Compound	Space group	System	Functional	Remark	Result
Ba2FeTaO6	P4/mmm, #123	-	PBE	-	volume 13.8 Å³/atom
Ag7Cu5Sn3Sb	Pmm2, #25	under +2.25% shear between [001] and [010]	PBE	-	density of states within about 0.4 eV of the Fermi level 0.268 states/eV per atom; energy relative to the unstrained cell 0.329 meV/atom; shear stress 0.301 GPa
AlTaO4	Pc	-	PBE	-	shortest distance from Al to another atom 1.840 Å
Nb4C3N	Pm-3m, #221	in the Zr4C3N lattice	PBEsol	-	bulk modulus 168 GPa
CaZn2CdO4	Pm, #6	-	PBEsol	-	volume 13.6 Å³/atom
SnSi7	P-43m, #215	(001) biaxial strain, ε = -1%	PBE	-	energy relative to the unstrained cell 2.097 meV/atom; mean in-plane stress, positive in tension -1.499 GPa
Fe3Co7	Amm2	+1% biaxial strain in the (001) plane	PBEsol	-	lattice constant a 4.084 Å; lattice constant b 2.475 Å; lattice constant c 21.12 Å; density 9.021 g/cm³; mean distance to the nearest neighbour 2.438 Å; shortest distance from Fe to its first shell of neighbours 2.448 Å
TlInS3	R3m, #160	(0001) biaxial strain, ε = +2%	PBE+D3(BJ)	-	lattice constant a 3.956 Å; lattice constant c 25.27 Å; density 6.042 g/cm³; mean distance to the nearest neighbour 2.638 Å; shortest distance from Tl to its first shell of neighbours 2.608 Å; longest distance from Tl to its first shell of neighbours 2.954 Å
Li2NbBiO6	R-3, #148	uniaxially strained by +3% along [0001], zero transverse strain	PBEsol	-	mean distance to the nearest neighbour 2.001 Å; shortest distance from Li to its first shell of neighbours 1.988 Å; longest distance from Li to its first shell of neighbours 1.988 Å
KSrCO3F	P-6m2, #187	+1.5% [0001] uniaxial strain	r2SCAN	-	electron effective mass 0.61 m_e
In2Ga3P5	R3m, #160	at a pressure of 6 GPa	PBEsol	-	lattice constant a 3.874 Å; lattice constant c 47.83 Å; density 4.759 g/cm³; mean distance to the nearest neighbour 2.350 Å; shortest distance from In to its first shell of neighbours 2.436 Å; longest distance from In to its first shell of neighbours 2.481 Å
BiGaSe2Te	-	sheet	PBEsol	doubtful	electron affinity 5.31 eV